DFT results

Q: What does LDA give for orthorhombic GaAl₄P₅ (Imm2)?
A: The hole mass (harmonic mean over directions) is 0.317 m_e, the shear modulus (Hill average) is 48.45 GPa, the Young's modulus (Hill average) is 123.2 GPa, the Poisson's ratio (Hill average) is 0.271 and the Vickers hardness (empirical estimate) is 7.316 GPa.

Task: estimate the PBE result for cubic TiSi₃Ge₄ (P4̄3m).
Answer: hole mass (harmonic mean over directions) 3.243 m_e, shear modulus (Hill average) 23.50 GPa, Young's modulus (Hill average) 63.10 GPa, elastic constant C11 93.80 GPa and elastic constant C12 53.21 GPa

Q: What does PBE give for tetragonal strontium gallium tantalate (I4/m) (-0.5% biaxial strain in the (001) plane) (remark: doubtful)?
A: The hole mass (harmonic mean over directions) is 1.582 m_e.

Q: What does PBEsol give for Sc2AlBN4 (Pm) (remark: doubtful: the gap is so narrow that the bands may be inverted)?
A: The hole mass (harmonic mean over directions) is 1.970 m_e.